Calculated properties

With HSE06 (partly with r²SCAN force constants) + T-matrix and Boltzmann transport, we obtain for a Br substitutional on C in zinc blende silicon carbide (defect charge +3, carrier-phonon scattering not included) (remark: the same calculation in r2SCAN missed its lab check on dopants that give free carriers; the defect's scattering is probably a little low; may not be converged in the phonon mesh; rough, as it's largely extrapolated to long waves; from a small supercell, whose images affect the defect strongly) a κ_lat(300 K) at a defect concentration of 1×10²¹ cm⁻³ of 77.7 W/m-K.